Simulation summary

compound & space group & case & theory & mean distance to the nearest neighbour [Å] & shortest distance from Mg to its first shell of neighbours [Å] & longest distance from Mg to its first shell of neighbours [Å] \\
\hline
MgZn$_{2}$Se$_{3}$ & I$\bar{4}$m2 & -3% biaxial strain in (001), no Poisson relaxation & r²SCAN & 2.430 & 2.501 & 2.501 \\